Simulation summary

Compound, Space group, System, Method, Remark, Result
a-SiO2 (4.1 Si-CH3/nm²), -, "I atom (bonded to Si of the surface) of reacted HfI4 (split into HfI3 (on O) and I (on Si)), areal coverage of 0.69 per square nanometer", r²SCAN ΔSCF on r²SCAN+rVV10 geometries, "its lab check passed, but had no case like this; one small patch, and a learned potential made the glass; other products may be lower", "I 3d5/2 binding energy (referenced to the vacuum level of the adsorbate-free surface, calibrated to one measured line) 624.96 eV"
SiH3(NMe2) adsorbed on β-Si3N4(0001) with 6.0 F and 6.0 NH per nm², -, "coverage 0.67 per nm², intact", rev-vdW-DF2//r²SCAN+rVV10, not checked against measurements, Ead (negative values indicate attraction to the surface) -0.44 eV
ordered Hf0.5Zr0.5O2, No. 7, "fluorine interstitial migration, an ordered alloy, path: the lowest for long-range travel along one line, charge -1", DFT (r2SCAN), a rival form or path lies close; not checked against measurements, "lowest eigenvalue of the saddle-point elastic dipole tensor relative to the orientation-averaged ground state (positive for lattice expansion) -10.7 eV; middle eigenvalue of ΔP = P_saddle − ⟨P_ground state⟩, with ⟨ ⟩ the average over orientations (positive for lattice expansion) 0.4 eV; largest principal value of the saddle-point elastic dipole tensor relative to the orientationally averaged ground-state dipole tensor (positive for lattice expansion) 9.4 eV"
SiO2 on Si(111), -, "interstitial H (charge -1; 0.6 Å into the amorphous SiO2 from the interface; nearest its centre are H at 0.0 Å, Si at 1.5 Å and O at 2.3 Å) in a stack", PBEsol on HSE06 geometries, atoms' shifts narrowly missed their lab check; one small model of the interface; a lower structure may be missing, defect-induced initial-state Si 2p CLS of a single atom at 1.5 Å from the centre of the defect -0.84 eV; defect-induced initial-state O 1s CLS of a single atom at 2.3 Å from the centre of the defect -0.97 eV; defect-induced initial-state O 1s CLS of a single atom at 2.7 Å from the centre of the defect -0.40 eV; defect-induced initial-state Si 2p CLS of a single atom at 2.7 Å from the centre of the defect -0.68 eV; defect-induced initial-state Si 2p CLS of a single atom at 2.9 Å from the centre of the defect -0.57 eV; defect-induced initial-state Si 2p CLS of a single atom at 3.0 Å from the centre of the defect -0.46 eV
C, Fd-3m, interstitial W, DD-RSH-CAM, "a lower state may be missing; not converged with the cell's size; spin-orbit coupling matters here, and is left out; less sure for a partly filled d or f shell; a charge may not be stable; this method missed its lab check", (+1/+2) thermodynamic transition level above the valence band edge 0.10 eV; (+1/+2) thermodynamic transition level below the conduction band edge 5.45 eV
WO(OH)Cl2* dissociation into WOCl2* and OH* on W(110), -, -, rev-vdW-DF2, this method missed its lab check; further bonds break past the saddle, energy barrier for the surface reaction from the adsorbed initial state 0.68 eV
diamond cubic Si, Fd-3m, "Ga on Si's site next to In on Si's site, in its lowest form at each charge", hybrid DFT (HSE06), the pair may not be bound, "min eig(Pij), elastic dipole tensor, q = -2, EF − E_VBM = 0 (positive for expansion) 8.5 eV; intermediate principal component of the defect elastic dipole in charge state -2, Fermi energy at the valence-band maximum, positive for a defect that expands the host 9.1 eV; largest eigenvalue of the defect force-dipole tensor at charge -2, with the Fermi level at the valence band edge (positive when the defect expands the lattice) 9.1 eV"
"thermal ALD of Ru on Ru(0001) from RuF5, then H2O", -, "doses: 10 Pa for 2 s then 100 Pa for 10 s, with 5 s purges", a mean-field microkinetic model on RPBE//rev-vdW-DF2 (worse than guessing on published processes), "this model missed its lab check; no growth of Ru; that may be false, as this functional puts deposition too far uphill", net growth per cycle (GPC) of Ru at 100 °C 0.00 atoms/nm²; net growth per cycle (GPC) of Ru at 400 °C 0.00 atoms/nm²
InGaZnO4 with an amorphous structure, -, "O atom (bonded to 1 In, 1 Ga and 1 Zn; to 2 In, 1 Ga and 1 Zn without the defect; 3.79 Å from the defect) at interstitial H (charge +1; as a hydroxyl; nearest metals Zn at 2.5 Å, Ga at 2.5 Å, In at 2.6 Å, Zn at 2.6 Å and In at 2.9 Å)", DFT (r2SCAN), such values missed their lab check; a learned potential made the glass; includes a lasting rearrangement of the glass, ¹⁷O C_Q -2.56 MHz; EFG asymmetry parameter η 0.63
Ga(H2PO4)(H2O)5²⁺ (aq), -, "octahedral, singlet, ligand bound by 1 phosphoryl O, protonated at phosphoryl O ×2; ligand, in any protonation state: phosphate", ωB97M-V/SMD//B3LYP-D4 with no outer waters, -, highest occupied MO energy -11.264 eV; lowest virtual orbital energy εL (possibly a diffuse state) 0.167 eV; continuum solvation energy -1068.1 kJ/mol; dipole moment about the center of mass 25.26 D
4H-SiC (P63mc) with Sn on 2.08% of the C sites (1.0×10²¹ cm⁻³), -, "periodic array of neutral dopants, site beside 4 Si (hexagonal), at the undoped r2SCAN lattice, site symmetry 3m, no spin-orbit coupling", DFT (r2SCAN), "not checked against measurements; another form is close in energy, and other methods may prefer it", electron–dopant scattering potential (rms matrix element × cell volume) for states 1.18 Å⁻¹ apart and 0.00 eV from the band edge 56 eV Å³
reaction ReCl2(g) → ReCl(g) + Cl(g), -, -, B2GP-PLYP-D3(BJ)//ωB97X-D3(BJ), "not checked against measurements; includes a large, rough spin-orbit shift; a ground state's spin is unsure", bond dissociation energy at 0 K 4.39 eV
Pt(CH2CHCH) adsorbed on Pt(111), -, -, r²SCAN+rVV10//rev-vdW-DF2, the same calculation in rev-vdW-DF2 missed its lab check, "ΔEf (vs. Pt(s), CH4(g), H2(g)) 3.25 eV"
monoclinic zirconium oxide, No. 14, "oxygen vacancy (V_O), O sublattice position coordinated by 3 Zr atoms, mean separation 2.09 Å, total spin magnetization 1 μB (charge state +1), 0 μB (charge state 0), metastable state of the 0 defect", DFT (r2SCAN), such energies were too low in their lab check, vertical photoionization energy for electron emission from charge state 0 1.61 eV
gas-phase ion-pair formation e⁻ + RhMe(CO)4 → Rh(CO)4⁺ + CH3⁻ + e⁻, -, -, PBE0-D3(BJ)//ωB97X-D3(BJ), not checked against measurements, reaction threshold energy from thermochemistry at 0 K 8.68 eV
S impurity at the coincidence-matched Ir(111)/bilayer-graphene heterointerface, -, "most stable interstitial site, one solute atom per 0.83 nm², matched at 13:16 surface cells, rotated by 13.9°, graphene strained by -0.5% and -0.5%", r²SCAN+rVV10, "not checked against measurements; an idealized interface, with no sites tried inside the graphene", E_seg relative to a substitutional site in bulk Ir (negative if bound) -3.58 eV